With r2SCAN+rVV10, we obtain for amorphous Sn55Ga29Al16 oxide (remark: a learned potential made the glass) a high-frequency dielectric constant of 3.87 and a zero-frequency dielectric constant of 13.1.
With r2SCAN+rVV10, we obtain for Hf$_{0.71}$Y$_{0.29}$O$_{x}$ glass (remark: a learned potential made the glass) a mass density ρ$_{m}$ of 8.383 g/cm³, a Young's modulus E of 138.288 GPa, an average cation coordination of 6.534, an average bond length of 2.173 Å and a formation energy relative to the pure elements of -3.781 eV/atom.
With r2SCAN+rVV10, we obtain for amorphous As31Ag11S58 (remark: a learned potential made the glass; this method failed its lab check; its conductivities tend to be low) a vibrational thermal conductivity at 600 K in the Allen–Feldman model of 0.204 W/mK.
With r2SCAN meta-GGA, we obtain for Si-Zr-Mg-O-N glass (cation ratio Si:Zr:Mg = 65:19:16, N/(N+O) = 0.53) (remark: a learned potential made the glass) a zero-frequency dielectric constant of 11.154.
Calculations on Na$_{2}$O-doped SiO$_{2}$ glass (18.5 mol% Na$_{2}$O) with r2SCAN+rVV10 (remark: a learned potential made the glass) yield an average Z*(Na) of 1.07 e, an average Z*(O) of -1.60 e and an average Z*(Si) of 3.08 e.
Calculations on Si:H glass (19 at.% H, 2.269 g/cm3) with r2SCAN+rVV10 (remark: a learned potential made the glass) yield a Young's modulus E of 102.097 GPa, an average CN of 3.998, an average bond length of 2.331 Å, a formation energy relative to the pure elements of 0.235 eV/atom and a pressure P of 3.477 GPa.
Calculations on Y-Hf-La-O-N glass (cation ratio Y:Hf:La = 39:38:23, N/(N+O) = 0.45) with r2SCAN+rVV10 (remark: a learned potential made the glass) yield a mass density ρ$_{m}$ of 6.921 g/cm³, a Young's modulus E of 102.241 GPa, an average cation coordination of 5.542, an average bond length of 2.283 Å and a formation energy relative to the pure elements of -2.768 eV/atom.
With r2SCAN meta-GGA, we obtain for interstitial C in indium-gallium-zinc-oxygen glass (14.3 at.% In, 14.3 at.% Ga, 14.3 at.% Zn and 57.1 at.% O) (site-averaged) (remark: the same calculation in HSE06 failed its lab check; a learned potential made the glass; only 2 of 6 sites gave a value) a (+3/+2) triple donor level above the valence band of 0.86 eV, a (+2/+1) double donor level above the valence band of 2.18 eV, a (+1/0) donor level above the valence band of 1.22 eV and a (0/−1) acceptor level above the valence band of 2.68 eV.
Calculations on Zn$_{0.52}$Sn$_{0.37}$W$_{0.11}$O$_{x}$ glass with r2SCAN+rVV10 (remark: a learned potential made the glass) yield a mass density ρ$_{m}$ of 6.354 g/cm³, a Young's modulus E of 100.856 GPa, an average cation coordination of 5.091, an average bond length of 2.011 Å and a formation energy relative to the pure elements of -1.770 eV/atom.
With r2SCAN+rVV10, we obtain for amorphous Ge50Sb5Se27Te18 (remark: a learned potential made the glass) a phonon heat capacity C$_{v}$(500 K) in the harmonic approximation of 0.283 J g⁻¹ K⁻¹ and a phonon heat capacity C$_{v}$(600 K) in the harmonic approximation of 0.285 J g⁻¹ K⁻¹.
Calculations on LaZrO$_{x}$ glass (La:Zr = 95:5) with r2SCAN+rVV10 (remark: a learned potential made the glass) yield a mass density ρ$_{m}$ of 6.098 g/cm³, a Young's modulus E of 75.042 GPa, an average cation coordination of 6.221, an average bond length of 2.430 Å and a formation energy relative to the pure elements of -3.651 eV/atom.
Calculations on Si$_{0.597}$N$_{0.403}$:H glass (28 at.% H, 2.331 g/cm3) with r2SCAN meta-GGA (remark: a learned potential made the glass) yield a zero-frequency dielectric constant of 9.350.
With r2SCAN+rVV10, we obtain for amorphous In36Zn35Ge29 oxide (remark: a learned potential made the glass) a mass density ρ$_{m}$ of 5.807 g/cm³, a Young's modulus E of 97.678 GPa, an average cation coordination of 4.904, an average bond length of 2.016 Å and a formation energy relative to the pure elements of -1.723 eV/atom.
Calculations on In-Sn-O glass (cation ratio In:Sn = 85:15) with r2SCAN+rVV10 (remark: a learned potential made the glass) yield a phonon heat capacity C$_{v}$(100 K) in the harmonic approximation of 0.162 J g⁻¹ K⁻¹, a phonon heat capacity C$_{v}$(150 K) in the harmonic approximation of 0.236 J g⁻¹ K⁻¹, a phonon heat capacity C$_{v}$(200 K) in the harmonic approximation of 0.292 J g⁻¹ K⁻¹, a phonon heat capacity C$_{v}$(250 K) in the harmonic approximation of 0.333 J g⁻¹ K⁻¹, a phonon heat capacity C$_{v}$(300 K) in the harmonic approximation of 0.361 J g⁻¹ K⁻¹ and a phonon heat capacity C$_{v}$(400 K) in the harmonic approximation of 0.397 J g⁻¹ K⁻¹.
With r2SCAN+rVV10, we obtain for silicon-carbon glass (74 at.% Si and 26 at.% C, 2.414 g/cm3) (remark: a learned potential made the glass; this method failed its lab check; its conductivities tend to be low) a vibrational thermal conductivity at 600 K in the Allen–Feldman model of 0.892 W/mK.
With r2SCAN+rVV10, we obtain for GaHfO$_{x}$ glass (Ga:Hf = 94:6) (remark: a learned potential made the glass; this method failed its lab check; its conductivities tend to be low) a vibrational thermal conductivity at 100 K in the Allen–Feldman model of 0.479 W/mK, a vibrational thermal conductivity at 150 K in the Allen–Feldman model of 0.650 W/mK, a vibrational thermal conductivity at 200 K in the Allen–Feldman model of 0.765 W/mK, a vibrational thermal conductivity at 250 K in the Allen–Feldman model of 0.846 W/mK, a vibrational thermal conductivity at 400 K in the Allen–Feldman model of 0.974 W/mK and a vibrational thermal conductivity at 500 K in the Allen–Feldman model of 1.01 W/mK.